According to PBEsol ΔSCF on r2SCAN+rVV10 geometries, a surface Ru atom (bonded to O and 9 Ru, and to S of the adsorbate; 1.1 Å below the adsorbate-free surface's top heavy atom; one of 2 alike) beside intact adsorbed SO2 on Ru(0001), with a quarter layer of O in hcp hollows (2×2) (coverage 0.99 per nm²) has a Ru 3d5/2 binding energy (referenced to the Fermi level, calibrated to one measured line) of 280.02 eV and a Ru 3d5/2 binding energy shift relative to the substrate peak of 0.03 eV.